In2Al2SeTe3 (space group P3m1) by r²SCAN+rVV10 → heat of formation -0.5 eV/atom
MgCuP (space group P4/nmm) by TPSS (remark: doubtful: it includes the strain energy of another functional's geometry) → heat of formation -0.4 eV/atom
Zn2NiSi (space group P63/mmc) by MACE-MPA-0 (machine-learned potential) → heat of formation -0.2 eV/atom
Rb2GeF2Cl4 (space group C2/m) by WC (remark: doubtful: it includes the strain energy of another functional's geometry) → heat of formation -1.9 eV/atom
CsRbK2MgAs2 (space group R3m) by SCAN+rVV10 (remark: doubtful: it includes the strain energy of another functional's geometry) → heat of formation -0.5 eV/atom
Sc2SnSb (space group R-3m) by LDA → heat of formation -0.8 eV/atom
Mg2LaPtGa (space group I4mm) by PET-MAD-S 1.6 (machine-learned potential) → heat of formation -0.8 eV/atom
MoWAu8 (space group Cmmm) by PET-MAD-S 1.6 (machine-learned potential) → heat of formation 0.2 eV/atom
SrIn5 (space group P6/mmm) by LDA → heat of formation -0.3 eV/atom
Hf2Cu2Si2AsP (space group P4mm) by PBEsol → heat of formation -0.7 eV/atom
scheelite-type SrMoO4 (space group I41/a) by r²SCAN+D3(BJ)-ATM → heat of formation -2.8 eV/atom; vs experimental value: formation enthalpy -2.6966 eV/atom (298 K)
HfSn3S4Se4 (space group P3m1) by rev-vdW-DF2 (remark: doubtful: it includes the strain energy of another functional's geometry) → heat of formation -0.7 eV/atom